Calculated properties

Task: estimate the r2SCAN meta-GGA result for Ge diffusion via vacancies in nickel monoaluminide (Pm-3m, cubic) (at an Al lattice site with a paired Al vacancy, rich limits bounded by the pure elements or by spontaneously forming vacancies, no competing compounds included) (remark: this method missed its lab check; an upper bound; diffusion in real samples may be far faster).
Answer: activation energy of diffusion with equilibrium vacancies, Ni-rich 2.82 eV and activation energy of diffusion with equilibrium vacancies, Al-rich 3.88 eV

Q: What does PBEsol on r²SCAN geometries give for Co diffusion via vacancies in hafnium nitride (Fm-3m, cubic) (at a Hf lattice site with a paired Hf vacancy, rich limits bounded by the pure elements or by spontaneously forming vacancies, no competing compounds included) (remark: the same calculation in r2SCAN missed its lab check; diffusion in real samples may be far faster)?
A: The activation energy of diffusion with equilibrium vacancies, Hf-rich is 4.91 eV and the activation energy of diffusion with equilibrium vacancies, N-rich is 3.01 eV.